Computed values

formula & case & method & remark & result \\
\hline
Si(001)–SiO$_{2}$ interface & Si atom (bonded to 1 H at 1.45 Å and 3 O at 1.62 to 1.65 Å; bonded to the added H; 1.9 Å into the amorphous SiO2 from the interface) at a regular Si-Si bond with added 2 H (charge 0; 1.2 Å into the amorphous SiO2 from the interface) in a stack & PBEsol ΔSCF on HSE06 geometries & atoms' shifts narrowly missed their lab check; one small model of the interface; the frozen core made Si's shifts 12% too large in test molecules & E$_{B}$(Si 2p, with defect) − E$_{B}$(Si 2p, same atom without defect) 0.35 eV; Si 2p binding-energy shift excluding final-state screening, vs. the same atom with no defect -0.26 eV; final-state relaxation contribution to the Si 2p BE shift vs. the same atom with no defect 0.61 eV \\
nitrided SiO$_{2}$ layer on (11$\bar{2}$0)-oriented 4H-SiC & Si atom (bonded to 4 C at 1.88 to 1.90 Å; 4.2 Å from the defect's centre; 6.8 Å into the 4H-SiC from the other interface) at interstitial H (charge +1; 7.3 Å into the 4H-SiC from the interface) in a stack & HSE06 ΔSCF & atoms' shifts narrowly missed their lab check; one small model of the interface; the frozen core made Si's shifts 12% too large in test molecules & Si 2p core-level shift relative to the mean binding energy inside defect-free 4H-SiC 0.41 eV \\
monoclinic HfO$_{2}$(001) film on an amorphous SiO$_{2}$ substrate & Si atom (bonded to 3 O at 1.62 to 1.68 Å and 1 Si at 2.60 Å; 1.4 Å from the defect's centre; 3.2 Å into the amorphous SiO2 from the interface) at an O vacancy (charge 0; 3.4 Å into the amorphous SiO2 from the interface) in a stack & r2SCAN ΔSCF on HSE06 geometries & atoms' shifts narrowly missed their lab check; one small model of the interface; the frozen core made Si's shifts 12% too large in test molecules & ΔE$_{B}$(Si 2p) referenced to the average line position inside the a-SiO$_{2}$ layer without the defect -0.44 eV \\
SiO2 on Si3N4 & Si atom (bonded to 3 O at 1.63 to 1.65 Å and 1 Si at 2.43 Å; 1.4 Å from the defect's centre; 4.5 Å into the amorphous SiO2 from the interface) at an O vacancy (charge 0; 5.2 Å into the amorphous SiO2 from the interface) in a stack & HSE06 ΔSCF & atoms' shifts narrowly missed their lab check; one small model of the interface; the frozen core made Si's shifts 12% too large in test molecules & E$_{B}$(Si 2p, with defect) − E$_{B}$(Si 2p, same atom without defect) -0.61 eV \\